Q: What does PBEsol give for monoclinic Bi4K2S7 [#15]?
A: The formation energy per atom is -0.59 eV/atom.